Task: estimate the perturbation theory (r2SCAN) result for AgCuCdSiTe4 in I-4 (temperature: 600, bands: hse06, carriers: electrons, doping: 19).
Answer: optical dielectric constant (AMSET input) 9.9

Q: What does perturbation theory (r2SCAN) give for Zn2SiTe4 in I-42m?
A: The optical dielectric constant (AMSET input) is 8.1.

Task: estimate the perturbation theory (r2SCAN) result for stannite Cu2ZnSiTe4 in I-42m.
Answer: optical dielectric constant (AMSET input) 11.2

Task: estimate the perturbation theory (r2SCAN) result for Ta2S9 in P-1.
Answer: optical dielectric constant (AMSET input) 6.6

Task: estimate the perturbation theory (r2SCAN) result for CdSe in P3221.
Answer: optical dielectric constant (AMSET input) 8.7

Q: What does perturbation theory (r2SCAN) give for cubic antiperovskite Sr3SbN?
A: The optical dielectric constant (AMSET input) is 8.2.

Q: What does perturbation theory (r2SCAN) give for Ag2HgSiSe2S2 in C2?
A: The optical dielectric constant (AMSET input) is 7.7.

Task: estimate the perturbation theory (r2SCAN) result for Lu2UO6 in P321 (temperature: 900, bands: hse06, carriers: electrons, doping: 19).
Answer: optical dielectric constant (AMSET input) 4.4

Task: estimate the perturbation theory (r2SCAN) result for rhombohedral antimony telluride in R-3m.
Answer: optical dielectric constant (AMSET input) 35.7

Q: What does perturbation theory (r2SCAN) give for Cd4ZnTe5 in R3m?
A: The optical dielectric constant (AMSET input) is 7.6.

Task: estimate the perturbation theory (r2SCAN) result for ZnIn3AsSe4 in P1.
Answer: optical dielectric constant (AMSET input) 7.6

Q: What does perturbation theory (r2SCAN) give for Ba3CeS7 in Imm2?
A: The optical dielectric constant (AMSET input) is 6.0.

Task: estimate the perturbation theory (r2SCAN) result for Zn3Al2Te6 in C2 (temperature: 900, bands: hse06, carriers: electrons, doping: 19).
Answer: optical dielectric constant (AMSET input) 7.6

Q: What does perturbation theory (r2SCAN) give for Bi3W2SbO12 in P1?
A: The optical dielectric constant (AMSET input) is 5.6.

Task: estimate the perturbation theory (r2SCAN) result for Ag2HgSiTe4 in I-4 (temperature: 600, bands: hse06, carriers: holes, doping: 19).
Answer: optical dielectric constant (AMSET input) 10.8

Task: estimate the perturbation theory (r2SCAN) result for MgCdSe2 in P-4m2.
Answer: optical dielectric constant (AMSET input) 5.2